Calculated properties

Q: What does EAM (force field) give for Ti₃Mo [Fm-3m] (remark: doubtful: the cell and its end members may not have kept one structure)?
A: The energy of mixing from Mo and Ti in the Im-3m structure is 9.645 meV/atom.

Task: estimate the RPA@PBEsol result for TiMo₃ [Fm-3m] (remark: doubtful: it includes the strain energy of another functional's geometry).
Answer: energy of mixing from Mo and Ti in the Im-3m structure -120.3 meV/atom

Task: estimate the WC result for TiMo [Pm-3m] (remark: doubtful: it includes the strain energy of another functional's geometry).
Answer: energy of mixing from Mo and Ti in the Im-3m structure -105.0 meV/atom